| formula | symmetry | case | experimental value | theory | remark | result |
|---|---|---|---|---|---|---|
| cubic tin telluride | - | (110) slab, thickness t = 13.6 Å | - | HSE06@PBE | - | ionization energy 4.63 eV |
| ordered Zr0.25Hf0.75O2 | Cmmm | (010) slab, thickness t = 10.4 Å | - | HSE06@PBE | - | computed E_gap 4.63 eV |
| Zn6TeSO4 | Cm | - | - | PBE+D2 | doubtful: it includes the strain energy of another functional's geometry | formation energy referenced to the Cmc21 phases of Zn3SO2 and Zn3TeO2 12.35 meV/atom |
| CuRh | P-6m2 | - | - | SevenNet-0 (machine-learned potential) | - | G_Hill 56.02 GPa; VRH-averaged elastic modulus E 153.5 GPa; elastic modulus C11 285.7 GPa; elastic modulus C12 194.8 GPa; elastic modulus C13 128.2 GPa; elastic modulus C33 297.5 GPa |
| wurtzite indium phosphide | P63mc | (11-20) slab, thickness t = 4.1 Å | InP (F-43m): ionisation energy = 5.7 eV (sum of gap and electron affinity) | DFT (PBEsol) | - | ionization energy 5.60 eV |
| Mn2YO4 | C2/c | Fe substitutional on Mn (site 1 of 2), dopant: Fe, 25% | - | DFT (PBE) | not the ground state | computed max. energy gap near EF 0.379 eV; computed ε(lowest unoccupied) − ε(highest occupied) 0.000 eV |
| ordered Sn0.5Ge0.5O2 | Cmmm | - | - | DFT (PBE) | - | computed E_gap 1.00 eV |
| Ga2AlIn2ScN6 | Cm | - | - | PW91 | doubtful: it includes the strain energy of another functional's geometry | formation energy per atom -0.76 eV atom⁻¹ |
| Ti4NbZr2HfSi8 | Pmm2 | - | - | LDA (VWN) | - | electronic density of states near the Fermi level (within about 0.4 eV) 0.584 states/eV per atom |
| rubidium hexafluoroantimonate | R-3 | (11-20) slab, thickness t = 3.9 Å | - | HSEsol | - | computed minimum direct band gap 7.997 eV |
| In3Sb3Se2STe6 | - | sheet | - | DFT (PBEsol) | - | computed E_gap 0.52 eV |
| ordered GaP0.4As0.4Sb0.2 | I-4m2 | - | - | DFT (PBEsol) | - | lowest Γ-point phonon frequency excluding acoustic modes (imaginary reported as negative) 47.17 cm-1 |
| SrAgSF | P4/nmm | (100) surface, 4.0 Å film | - | DFT (r2SCAN) | - | avg. NN distance rNN 2.458 Å; z_max − z_min of the slab's atomic positions 2.846 Å; minimum nearest-neighbour distance 2.382 Å |
| NbVC2 | P-6m2 | neutral missing vanadium atom, 36-atom simulation cell, with respect to the elemental phases | - | DFT (PBEsol) | - | formation energy E_f 4.61 eV |
| 4H(b)-tantalum diselenide | - | nanosheet, 2L | - | PBE+D3(BJ) | - | avg. NN distance rNN 2.596 Å; thickness between the outermost atoms 9.504 Å; average interlayer distance d 6.149 Å |
| VScSi4 | F222 | - | - | MACE-MPA-0 (machine-learned potential) | - | lowest Γ-point phonon frequency excluding acoustic modes (imaginary reported as negative) 145.1 cm-1 |